Crystal	Case	Theory	Remark	log10 of the site-normalised net rate (s⁻¹) at 150 °C, parallel reactions not considered	log10 of the site-normalised net rate (s⁻¹) at 250 °C, parallel reactions not considered	log10 of the site-normalised net rate (s⁻¹) at 350 °C, parallel reactions not considered
amorphous SiO₂ surface bearing 4.1 OH groups per nm²	reaction [C4H7O2]* + HfCl4 → Cl* + [C4H7O2]HfCl3 at a full inhibitor layer of butanoic acid (bound by nPrCOOH + OH* → C4H7O2* + H2O; 3.4 per nm²), less one molecule per cell,, 1.45 nm² surface unit cell, gas-phase pressure of 10 Pa	transition-state theory on optB88-vdW//r2SCAN+rVV10	not checked against measurements; a higher saddle may lie on the way; an unconfirmed saddle; one patch of a glass that a learned potential made; the separated products may be too high; the slab has a lower form; with estimated vibrations	-10.6	-5.1	-2.0